Computed values

When a Cl atom (bonded to Al of the surface) of the adsorbed product of the step SiCl4 → SiCl3* + Cl* on pristine aluminum (111) substrate (coverage 0.91 per nm²) is calculated with RPBE ΔSCF on r2SCAN+rVV10 geometries (remark: its lab check passed, but had no case like this; the product may have lower forms), the core-level Cl 2p3/2 binding energy (from the Fermi level, calibrated to one measured line) is 198.05 eV.
When a Cl atom (bonded to Si, and to Zr of the surface; one of 3 alike) of intact adsorbed Si2Cl6 on bare monoclinic ZrO2(-111) (coverage 0.75 per nm²) is calculated with HSE06 ΔSCF on r2SCAN+rVV10 geometries (remark: its lab check passed, but had no case like this; at best metastable, as a reacted form is lower), the core-level Cl 2p3/2 binding energy (from the vacuum level of the adsorbate-free surface, calibrated to one measured line) is 204.66 eV.
When a Cl atom (bonded to Zr, and to Al of the surface; one of 2 alike) of intact adsorbed ZrCl4 on (0001) surface of AlN with three fluorine atoms for every four outermost aluminum atoms (coverage 1.00 per nm²) is calculated with HSE06 ΔSCF on r2SCAN+rVV10 geometries (remark: its lab check passed, but had no case like this; the slab has an unscreened polarization field; the slab's own field lowers the top's lines by roughly 0.55 eV against the substrate's; a bond of the surface opens), the core-level Cl 2p3/2 binding energy (from the vacuum level of the adsorbate-free surface, calibrated to one measured line) is 205.62 eV.
When a Cl atom (bonded to Si, and to Ta of the surface; one of 3 alike) of intact adsorbed SiCl4 on bare cubic TaN(100), distorted (coverage 0.65 per nm²) is calculated with r2SCAN ΔSCF on r2SCAN+rVV10 geometries (remark: its lab check passed, but had no case like this; the thin slab distorts; the surface is metastable, as it has a lower form; partly dissociated, with a bond stretched by over 18%; the slab is probably too thin, so it may be 0.4 eV off; at best metastable, as a reacted form is lower), the core-level Cl 2p3/2 binding energy (from the Fermi level, calibrated to one measured line) is 199.32 eV.